Relaxed structures from a DFT study of SiCl4 adsorbed on Si-terminated tetragonal MoSi2(112) precovered with 16.9 Si per nm²

They can include metastable forms and reference structures, such as a clean host or a free molecule. Learned potentials proposed many of the starting structures, and made any amorphous part.

A slab (Cl4Mo24Si82), relaxed in rev-vdW-DF2 with the first 48 atoms held:
110
Lattice="12.8556 0 0 -3.222 9.6417 0 0 0 30" pbc="T T F"
Si 3.178 3.18 6
Si 9.606 3.18 6
Si -0.039 6.394 6
Si 6.389 6.394 6
Si 3.172 9.608 6
Si 9.6 9.608 6
Si 5.609 2.397 6.673
Si 12.036 2.397 6.673
Si 2.392 5.611 6.673
Si 8.82 5.611 6.673
Si -0.825 8.825 6.673
Si 5.603 8.825 6.673
Mo 1.581 1.583 7.321
Mo 8.009 1.583 7.321
Mo 4.793 4.797 7.321
Mo 11.22 4.797 7.321
Mo 1.576 8.011 7.321
Mo 8.004 8.011 7.321
Si 3.982 0.769 7.968
Si 10.41 0.769 7.968
Si 0.765 3.983 7.968
Si 7.193 3.983 7.968
Si 3.977 7.197 7.968
Si 10.404 7.197 7.968
Si 3.196 3.199 8.641
Si 9.624 3.199 8.641
Si -0.02 6.413 8.641
Si 6.407 6.413 8.641
Si 3.191 9.627 8.641
Si 9.619 9.627 8.641
Mo 5.597 2.385 9.289
Mo 12.024 2.385 9.289
Mo 2.38 5.599 9.289
Mo 8.808 5.599 9.289
Mo -0.836 8.813 9.289
Mo 5.591 8.813 9.289
Si 1.57 1.571 9.937
Si 7.997 1.571 9.937
Si 4.781 4.785 9.937
Si 11.209 4.785 9.937
Si 1.564 7.999 9.937
Si 7.992 7.999 9.937
Si 4 0.787 10.609
Si 10.428 0.787 10.609
Si 0.784 4.001 10.609
Si 7.212 4.001 10.609
Si 3.995 7.215 10.609
Si 10.423 7.215 10.609
Mo 3.183 3.183 11.291
Mo 9.602 3.179 11.283
Mo -0.008 6.389 11.305
Mo 6.412 6.423 11.295
Mo 3.161 9.627 11.271
Mo 9.618 9.633 11.264
Si 5.577 2.41 11.888
Si 12.023 2.414 11.895
Si 2.381 5.606 11.92
Si -0.808 8.784 11.91
Si 5.593 8.823 11.923
Si 8.839 5.58 11.993
Si 1.632 7.972 12.53
Si 8.019 8.083 12.473
Si 1.592 1.595 12.563
Si 7.991 1.599 12.604
Si 4.783 4.823 12.62
Si 11.162 4.782 12.737
Mo 10.403 0.854 13.217
Mo 7.115 3.982 13.213
Mo -2.358 7.247 13.191
Mo 4.016 7.25 13.179
Mo 4.056 0.736 13.309
Mo 0.818 3.958 13.285
Si 6.726 6.409 13.787
Si 3.183 9.547 13.781
Si 9.486 9.576 13.81
Si 3.218 3.147 13.855
Si 9.45 3.196 13.872
Si 0.038 6.384 13.898
Si 11.644 2.913 14.538
Si 2.902 5.379 14.534
Si -1.182 9.348 14.467
Si 5.963 2.156 14.622
Si 5.403 9.447 14.663
Si 8.728 7.352 14.984
Si 1.107 8.342 15.076
Si 1.21 2.519 15.442
Si 6.029 4.651 15.487
Si 11.096 0.076 15.595
Si 5.3 6.948 15.603
Si -1.707 6.547 15.673
Si 3.437 1.582 15.791
Si 8.21 3.841 15.888
Si 0.503 4.89 15.981
Si 3.106 7.608 16.223
Si -0.853 8.622 16.657
Si 6.871 2.103 16.868
Si 11.615 3.497 16.9
Si 2.646 5.338 16.932
Si 4.465 9.526 16.903
Si -0.286 1.31 16.953
Si 4.7 3.292 16.958
Si 9.813 5.13 17.05
Si 6.573 8.347 17.044
Si 8.849 7.355 17.423
Si -2.553 9.146 18.295
Cl -0.194 6.04 19.658
Cl 1.551 3.195 19.793
Cl 11.203 3.232 20.692
Si 0.085 4.297 20.684
Cl 0.632 4.725 22.595

A slab (Cl4Mo24Si82), relaxed in rev-vdW-DF2 with the first 48 atoms held:
110
Lattice="12.8556 0 0 -3.222 9.6417 0 0 0 30" pbc="T T F"
Si 3.178 3.18 6
Si 9.606 3.18 6
Si -0.039 6.394 6
Si 6.389 6.394 6
Si 3.172 9.608 6
Si 9.6 9.608 6
Si 5.609 2.397 6.673
Si 12.036 2.397 6.673
Si 2.392 5.611 6.673
Si 8.82 5.611 6.673
Si -0.825 8.825 6.673
Si 5.603 8.825 6.673
Mo 1.581 1.583 7.321
Mo 8.009 1.583 7.321
Mo 4.793 4.797 7.321
Mo 11.22 4.797 7.321
Mo 1.576 8.011 7.321
Mo 8.004 8.011 7.321
Si 3.982 0.769 7.968
Si 10.41 0.769 7.968
Si 0.765 3.983 7.968
Si 7.193 3.983 7.968
Si 3.977 7.197 7.968
Si 10.404 7.197 7.968
Si 3.196 3.199 8.641
Si 9.624 3.199 8.641
Si -0.02 6.413 8.641
Si 6.407 6.413 8.641
Si 3.191 9.627 8.641
Si 9.619 9.627 8.641
Mo 5.597 2.385 9.289
Mo 12.024 2.385 9.289
Mo 2.38 5.599 9.289
Mo 8.808 5.599 9.289
Mo -0.836 8.813 9.289
Mo 5.591 8.813 9.289
Si 1.57 1.571 9.937
Si 7.997 1.571 9.937
Si 4.781 4.785 9.937
Si 11.209 4.785 9.937
Si 1.564 7.999 9.937
Si 7.992 7.999 9.937
Si 4 0.787 10.609
Si 10.428 0.787 10.609
Si 0.784 4.001 10.609
Si 7.212 4.001 10.609
Si 3.995 7.215 10.609
Si 10.423 7.215 10.609
Mo 3.184 3.184 11.29
Mo 9.602 3.179 11.285
Mo -0.006 6.389 11.304
Mo 6.409 6.425 11.301
Mo 3.162 9.622 11.271
Mo 9.618 9.633 11.259
Si 5.578 2.409 11.888
Si 12.025 2.416 11.895
Si 2.381 5.607 11.922
Si -0.807 8.783 11.906
Si 5.593 8.822 11.922
Si 8.842 5.578 11.992
Si 1.63 7.972 12.537
Si 8.019 8.082 12.469
Si 1.589 1.597 12.559
Si 7.99 1.596 12.61
Si 4.786 4.824 12.627
Si 11.165 4.783 12.735
Mo 10.408 0.855 13.214
Mo 7.119 3.979 13.212
Mo -2.358 7.249 13.181
Mo 4.015 7.255 13.204
Mo 4.057 0.735 13.304
Mo 0.82 3.959 13.281
Si 3.22 3.14 13.85
Si 6.744 6.403 13.796
Si 3.179 9.549 13.784
Si 9.478 9.572 13.804
Si 9.457 3.196 13.872
Si 0.037 6.391 13.898
Si 11.65 2.92 14.546
Si 2.903 5.364 14.532
Si -1.196 9.367 14.453
Si 5.968 2.155 14.626
Si 5.413 9.44 14.639
Si 8.737 7.355 14.984
Si 1.066 8.368 15.094
Si 1.22 2.53 15.442
Si 6.035 4.635 15.492
Si 11.098 0.081 15.596
Si 5.339 6.928 15.617
Si -1.713 6.543 15.659
Si 3.448 1.589 15.789
Si 8.223 3.839 15.887
Si 0.514 4.902 15.98
Si 3.116 7.599 16.108
Si -0.89 8.62 16.637
Si -0.277 1.318 16.948
Si 6.897 2.094 16.861
Si 11.633 3.512 16.916
Si 2.657 5.353 16.925
Si 4.464 9.514 16.857
Si 4.728 3.273 16.977
Si 9.82 5.138 17.051
Si 6.573 8.356 17.055
Si 8.858 7.371 17.422
Si -2.543 9.163 18.303
Cl 4.713 0.064 19.414
Cl 0.304 6.598 19.652
Cl 3.528 7.221 20.236
Si 1.631 7.942 20.426
Cl 1.209 8.248 22.391

A slab (Cl4Mo24Si82), relaxed in rev-vdW-DF2 with the first 48 atoms held:
110
Lattice="12.8556 0 0 -3.222 9.6417 0 0 0 30" pbc="T T F"
Si 3.178 3.18 6
Si 9.606 3.18 6
Si -0.039 6.394 6
Si 6.389 6.394 6
Si 3.172 9.608 6
Si 9.6 9.608 6
Si 5.609 2.397 6.673
Si 12.036 2.397 6.673
Si 2.392 5.611 6.673
Si 8.82 5.611 6.673
Si -0.825 8.825 6.673
Si 5.603 8.825 6.673
Mo 1.581 1.583 7.321
Mo 8.009 1.583 7.321
Mo 4.793 4.797 7.321
Mo 11.22 4.797 7.321
Mo 1.576 8.011 7.321
Mo 8.004 8.011 7.321
Si 3.982 0.769 7.968
Si 10.41 0.769 7.968
Si 0.765 3.983 7.968
Si 7.193 3.983 7.968
Si 3.977 7.197 7.968
Si 10.404 7.197 7.968
Si 3.196 3.199 8.641
Si 9.624 3.199 8.641
Si -0.02 6.413 8.641
Si 6.407 6.413 8.641
Si 3.191 9.627 8.641
Si 9.619 9.627 8.641
Mo 5.597 2.385 9.289
Mo 12.024 2.385 9.289
Mo 2.38 5.599 9.289
Mo 8.808 5.599 9.289
Mo -0.836 8.813 9.289
Mo 5.591 8.813 9.289
Si 1.57 1.571 9.937
Si 7.997 1.571 9.937
Si 4.781 4.785 9.937
Si 11.209 4.785 9.937
Si 1.564 7.999 9.937
Si 7.992 7.999 9.937
Si 4 0.787 10.609
Si 10.428 0.787 10.609
Si 0.784 4.001 10.609
Si 7.212 4.001 10.609
Si 3.995 7.215 10.609
Si 10.423 7.215 10.609
Mo 3.184 3.184 11.29
Mo 9.602 3.179 11.284
Mo -0.006 6.389 11.304
Mo 6.409 6.425 11.301
Mo 3.162 9.622 11.27
Mo 9.618 9.633 11.259
Si 5.578 2.409 11.888
Si 12.025 2.415 11.895
Si 2.381 5.607 11.922
Si -0.807 8.783 11.906
Si 5.593 8.822 11.922
Si 8.842 5.578 11.992
Si 1.63 7.972 12.537
Si 8.019 8.082 12.469
Si 1.589 1.597 12.559
Si 7.99 1.595 12.61
Si 4.786 4.824 12.627
Si 11.165 4.782 12.735
Mo 10.408 0.855 13.213
Mo 7.119 3.979 13.212
Mo -2.358 7.248 13.181
Mo 4.014 7.254 13.204
Mo 4.057 0.734 13.304
Mo 0.819 3.958 13.281
Si 3.221 3.14 13.85
Si 6.744 6.402 13.797
Si 3.18 9.549 13.784
Si 9.478 9.572 13.804
Si 9.457 3.195 13.872
Si 0.036 6.391 13.898
Si 11.649 2.92 14.546
Si 2.902 5.364 14.533
Si -1.195 9.366 14.452
Si 5.969 2.154 14.626
Si 5.412 9.441 14.64
Si 8.738 7.354 14.983
Si 1.066 8.367 15.093
Si 1.22 2.527 15.44
Si 6.035 4.634 15.493
Si 11.097 0.08 15.595
Si 5.337 6.927 15.616
Si -1.716 6.54 15.66
Si 3.447 1.588 15.788
Si 8.222 3.835 15.888
Si 0.513 4.901 15.978
Si 3.114 7.597 16.111
Si -0.892 8.618 16.636
Si -0.277 1.316 16.945
Si 6.896 2.088 16.861
Si 11.634 3.51 16.917
Si 2.656 5.349 16.925
Si 4.465 9.51 16.861
Si 4.729 3.269 16.978
Si 9.819 5.133 17.051
Si 6.575 8.353 17.054
Si 8.858 7.367 17.422
Si -2.546 9.161 18.301
Cl 4.711 0.044 19.412
Cl 0.291 6.58 19.645
Cl 3.516 7.195 20.235
Si 1.62 7.92 20.422
Cl 1.196 8.224 22.387

A slab (Cl4Mo24Si82), relaxed in rev-vdW-DF2 with the first 48 atoms held:
110
Lattice="12.8556 0 0 -3.222 9.6417 0 0 0 30" pbc="T T F"
Si 3.178 3.18 6
Si 9.606 3.18 6
Si -0.039 6.394 6
Si 6.389 6.394 6
Si 3.172 9.608 6
Si 9.6 9.608 6
Si 5.609 2.397 6.673
Si 12.036 2.397 6.673
Si 2.392 5.611 6.673
Si 8.82 5.611 6.673
Si -0.825 8.825 6.673
Si 5.603 8.825 6.673
Mo 1.581 1.583 7.321
Mo 8.009 1.583 7.321
Mo 4.793 4.797 7.321
Mo 11.22 4.797 7.321
Mo 1.576 8.011 7.321
Mo 8.004 8.011 7.321
Si 3.982 0.769 7.968
Si 10.41 0.769 7.968
Si 0.765 3.983 7.968
Si 7.193 3.983 7.968
Si 3.977 7.197 7.968
Si 10.404 7.197 7.968
Si 3.196 3.199 8.641
Si 9.624 3.199 8.641
Si -0.02 6.413 8.641
Si 6.407 6.413 8.641
Si 3.191 9.627 8.641
Si 9.619 9.627 8.641
Mo 5.597 2.385 9.289
Mo 12.024 2.385 9.289
Mo 2.38 5.599 9.289
Mo 8.808 5.599 9.289
Mo -0.836 8.813 9.289
Mo 5.591 8.813 9.289
Si 1.57 1.571 9.937
Si 7.997 1.571 9.937
Si 4.781 4.785 9.937
Si 11.209 4.785 9.937
Si 1.564 7.999 9.937
Si 7.992 7.999 9.937
Si 4 0.787 10.609
Si 10.428 0.787 10.609
Si 0.784 4.001 10.609
Si 7.212 4.001 10.609
Si 3.995 7.215 10.609
Si 10.423 7.215 10.609
Mo 3.184 3.185 11.291
Mo 9.603 3.178 11.284
Mo -0.006 6.388 11.304
Mo 6.409 6.425 11.303
Mo 3.162 9.621 11.27
Mo 9.618 9.633 11.259
Si 5.577 2.409 11.889
Si 12.025 2.416 11.894
Si 2.381 5.607 11.923
Si -0.806 8.783 11.906
Si 5.594 8.822 11.921
Si 8.842 5.578 11.992
Si 1.63 7.972 12.538
Si 8.02 8.082 12.469
Si 1.59 1.598 12.559
Si 7.99 1.594 12.61
Si 4.787 4.825 12.627
Si 11.165 4.783 12.735
Mo 10.408 0.855 13.212
Mo 7.119 3.978 13.213
Mo -2.358 7.248 13.18
Mo 4.016 7.255 13.206
Mo 4.056 0.735 13.304
Mo 0.82 3.958 13.282
Si 6.751 6.4 13.8
Si 3.178 9.547 13.785
Si 9.476 9.572 13.803
Si 3.222 3.141 13.85
Si 9.456 3.195 13.872
Si 0.037 6.392 13.896
Si 11.648 2.921 14.544
Si 2.902 5.365 14.535
Si -1.198 9.371 14.453
Si 5.972 2.151 14.627
Si 5.416 9.432 14.63
Si 8.74 7.357 14.986
Si 1.06 8.369 15.095
Si 1.219 2.525 15.438
Si 6.036 4.631 15.495
Si 11.096 0.08 15.595
Si 5.34 6.922 15.616
Si -1.715 6.537 15.658
Si 3.448 1.592 15.79
Si 8.222 3.834 15.889
Si 0.513 4.904 15.976
Si 3.116 7.602 16.097
Si -0.9 8.616 16.635
Si 4.469 9.511 16.847
Si -0.277 1.315 16.946
Si 6.896 2.087 16.863
Si 11.633 3.508 16.913
Si 2.655 5.359 16.927
Si 4.726 3.272 16.983
Si 9.818 5.135 17.051
Si 6.576 8.35 17.054
Si 8.861 7.37 17.425
Si -2.543 9.165 18.308
Cl 1.608 9.189 19.346
Cl -0.055 6.298 19.559
Si 1.314 7.51 20.469
Cl 3.081 6.518 20.658
Cl 0.619 8.041 22.305

A slab (Cl4Mo24Si82), relaxed in rev-vdW-DF2 with the first 48 atoms held:
110
Lattice="12.8556 0 0 -3.222 9.6417 0 0 0 30" pbc="T T F"
Si 3.178 3.18 6
Si 9.606 3.18 6
Si -0.039 6.394 6
Si 6.389 6.394 6
Si 3.172 9.608 6
Si 9.6 9.608 6
Si 5.609 2.397 6.673
Si 12.036 2.397 6.673
Si 2.392 5.611 6.673
Si 8.82 5.611 6.673
Si -0.825 8.825 6.673
Si 5.603 8.825 6.673
Mo 1.581 1.583 7.321
Mo 8.009 1.583 7.321
Mo 4.793 4.797 7.321
Mo 11.22 4.797 7.321
Mo 1.576 8.011 7.321
Mo 8.004 8.011 7.321
Si 3.982 0.769 7.968
Si 10.41 0.769 7.968
Si 0.765 3.983 7.968
Si 7.193 3.983 7.968
Si 3.977 7.197 7.968
Si 10.404 7.197 7.968
Si 3.196 3.199 8.641
Si 9.624 3.199 8.641
Si -0.02 6.413 8.641
Si 6.407 6.413 8.641
Si 3.191 9.627 8.641
Si 9.619 9.627 8.641
Mo 5.597 2.385 9.289
Mo 12.024 2.385 9.289
Mo 2.38 5.599 9.289
Mo 8.808 5.599 9.289
Mo -0.836 8.813 9.289
Mo 5.591 8.813 9.289
Si 1.57 1.571 9.937
Si 7.997 1.571 9.937
Si 4.781 4.785 9.937
Si 11.209 4.785 9.937
Si 1.564 7.999 9.937
Si 7.992 7.999 9.937
Si 4 0.787 10.609
Si 10.428 0.787 10.609
Si 0.784 4.001 10.609
Si 7.212 4.001 10.609
Si 3.995 7.215 10.609
Si 10.423 7.215 10.609
Mo 3.184 3.185 11.29
Mo 9.602 3.179 11.284
Mo -0.006 6.389 11.305
Mo 6.409 6.425 11.301
Mo 3.162 9.622 11.27
Mo 9.618 9.633 11.259
Si 5.578 2.409 11.889
Si 12.025 2.416 11.895
Si 2.38 5.607 11.923
Si -0.807 8.784 11.906
Si 5.593 8.823 11.921
Si 8.842 5.578 11.992
Si 1.631 7.972 12.538
Si 8.02 8.082 12.469
Si 1.589 1.597 12.559
Si 7.99 1.595 12.61
Si 4.786 4.825 12.627
Si 11.165 4.783 12.736
Mo 10.407 0.856 13.213
Mo 7.118 3.979 13.212
Mo -2.359 7.249 13.181
Mo 4.015 7.255 13.204
Mo 4.057 0.735 13.304
Mo 0.819 3.959 13.281
Si 3.22 3.141 13.85
Si 6.745 6.403 13.797
Si 3.179 9.549 13.784
Si 9.478 9.573 13.804
Si 9.457 3.197 13.871
Si 0.036 6.391 13.898
Si 11.649 2.919 14.547
Si 2.902 5.365 14.534
Si -1.195 9.366 14.451
Si 5.969 2.155 14.627
Si 5.413 9.439 14.636
Si 8.738 7.355 14.985
Si 1.066 8.366 15.092
Si 1.22 2.531 15.443
Si 6.034 4.635 15.492
Si 11.096 0.081 15.595
Si 5.337 6.928 15.616
Si -1.715 6.539 15.661
Si 3.446 1.587 15.789
Si 8.221 3.838 15.886
Si 0.513 4.902 15.982
Si 3.114 7.6 16.112
Si -0.892 8.618 16.635
Si -0.277 1.317 16.946
Si 6.899 2.091 16.861
Si 11.632 3.51 16.916
Si 2.657 5.351 16.926
Si 4.467 9.513 16.856
Si 4.728 3.27 16.976
Si 9.818 5.135 17.052
Si 6.576 8.352 17.054
Si 8.857 7.367 17.425
Si -2.545 9.16 18.301
Cl 1.512 9.614 19.378
Cl 0.24 6.537 19.612
Cl 3.459 7.089 20.288
Si 1.576 7.857 20.412
Cl 1.1 8.195 22.36
